Formula & Symmetry & System & experimental value & Functional & Remark & Result \\
\hline
CoNiPt4 & P4/nmm, no. 129 & - & - & HSE06 & doubtful: it includes the strain energy of another functional's geometry & heat of formation -0.3 eV atom⁻¹ \\
Au4BiIn4Sn & P3m1, no. 156 & 2/2 superlattice & - & r2SCAN & - & heat of formation -0.1 eV atom⁻¹ \\
SrCeN2 & R-3m & - & - & PBEsol & - & harmonic average of the effective mass of holes over crystal directions 0.889 m_e \\
CoNiPt2 & Pmmm, no. 47 & 3/3 superlattice & - & PBEsol & - & magnetization M 0.8 μB per atom \\
Ni2Cu & P-3m1 & - & - & PBEsol+DMFT & - & largest persistent d-electron local moment in the paramagnet 0.295 Bohr magnetons; maximum instantaneous local moment of a d shell 1.019 Bohr magnetons; mass enhancement factor 2.185 \\
KBrF & I4/mmm & - & - & HSE06 & - & volume 25 Å^3/atom \\
B1 OZn & - & - & OZn (P63mc): Young's modulus = 123 GPa (298 K, isotropic average from single-crystal elastic constants), Poisson's ratio = 0.348 (ceramic, 298 K, 1.8% porosity); OZn (hexagonal, P63mc): shear modulus = 45 GPa (polycrystal, 293 K) & PET-OMat-S (machine-learned potential) & - & polycrystalline shear modulus in the Voigt-Reuss-Hill approximation 56.66 GPa; aggregate Young's modulus Y (VRH) 152.1 GPa; C11 206.1 GPa; C12 137.2 GPa; C44 79.07 GPa; Poisson's ratio (Hill) 0.342 \\
Ga7MgSr2 & P-4m2, no. 115 & - & - & r2SCAN & - & D(E) averaged from about 0.4 eV below to about 0.4 eV above EF 0.221 states/eV per atom \\
Cd2SeS & P3m1 & 2 + 2 superlattice & - & r2SCAN & - & volume 27 Å^3/atom \\
CaSe3Sn2 & P-3m1, no. 164 & - & - & HSE06 & - & harmonic average of the effective mass of holes over crystal directions 0.181 m_e \\
BiGd2O2 & I4/mmm, no. 139 & - & - & HSE06 & - & calculated bandgap energy 0.0 eV \\
SeTeZr2 & P21/c, no. 14 & 2/2 superlattice & - & LAK & doubtful: it includes the strain energy of another functional's geometry & heat of formation -1.0 eV atom⁻¹ \\